First-principles data

Zn₂CaN₂ in P-3m1, #164 was studied in the study of doping limits (r2SCAN, against HSE06's band edges), where its n-type pinning energy below the CBM equals 0.13 eV, its lowest Fermi level attainable by p-type doping, referenced to the VBM equals 0.08 eV and its larger of the n-type and p-type doping limits equals 0.13 eV.
SnAg₃Te₃ in R-3, #148 was studied in r2SCAN+rVV10, where its atomic volume equals 27 Å³/atom.
Within r2SCAN+rVV10, SbBF₈ in Cmcm, #63 is found to have a B0 of 15 GPa.
Within r2SCAN+rVV10, PdMgLiSb in F-43m, #216 is found to have a magnetization M of 0.0 μB/atom.
Within the study of adsorption in HSE06+D4 (starting from r2SCAN+rVV10's structures), the (100) surface of GaAl4Sb5 in Imm2 is found to have an E_ads(O) from HSE06+D4 of 0.00 eV, an E_ads(S) from HSE06+D4 of -0.51 eV and an E_ads(O) − E_ads(S) (HSE06+D4) of 0.511 eV.
Cd₃Te₂S (10-10) in P3m1, #156 was studied in r2SCAN+rVV10, where its surface energy γ equals 0.5 J/m².
Within r2SCAN meta-GGA, Ga₂Zn₂O₅ (01-12) in R3m, #160 (remark: may be polar) is found to have a surface energy γ of 1.2 J/m².
Cr₇Mg₁₆N₂₄S in Pm, #6 was studied in r2SCAN meta-GGA (remark: the magnetic order is undecided), where its magnetization M equals 0.2 μB/atom.
Within r2SCAN meta-GGA, Be₇AgMg₈Si₁₆P₃₂ in I-4, #82 is found to have a formation enthalpy of -0.4 eV atom⁻¹.
Within r2SCAN meta-GGA, the (100) surface of Zr2V3Si4 in P21/c is found to have a surface energy γ of 2.1 J/m².
alpha-lead(IV) oxide was studied in r2SCANh, where its formation enthalpy equals -0.9 eV atom⁻¹. As measured, it has a formation enthalpy of -63.2 kcal/mol (α, 298 K).
Within r2SCANh, SnGa₈Zn₁₅Ag₈S₃₂ in I-4, #82 is found to have an atomic volume of 21 Å³/atom.